Calculated properties

Q: What does r²SCAN give for LiPa₃O₈ [P6̄, no. 174]?
A: The STH binding energy is 0.23 eV and the energy of the self-trapped hole level above the valence band maximum is 1.68 eV.

Q: What does r²SCAN give for Ta₃SbO₉ [Pnma, no. 62]?
A: The STH binding energy is 0.51 eV and the energy of the self-trapped hole level above the valence band maximum is 1.51 eV.

Q: What does r²SCAN give for rock-salt magnesium sulfide [Fm3̄m, no. 225] (remark: no self-trapped carrier was found)?
A: The STH binding energy is 0.00 eV.

Task: estimate the r²SCAN result for Ac4Be3O9 [R3].
Answer: STH binding energy 0.76 eV, energy of the self-trapped hole level above the valence band maximum 2.17 eV and depth of the self-trapped hole level on O 2.17 eV